{"formula": "Sc2Sb2SeS2Te3", "case": "nanosheet", "xc": "PET-OMat-S (machine-learned potential)", "mixing enthalpy ΔH_mix with respect to Sc2Sb2Se3Te3 and Sc2Sb2S3Te3 in the same 2D structure [meV per atom]": -7.818}